Calculated properties

A Ga atom (bonded to 4 O at 1.80 to 1.88 Å) in amorphous InGaZnO4 of low density (4.75 g/cm³) (defect-free, quenched sample 3) was studied in LAK on r2SCAN geometries (remark: such values missed their lab check; a learned potential made the glass), where its ⁷¹Ga quadrupolar coupling constant C_Q equals -11.8 MHz.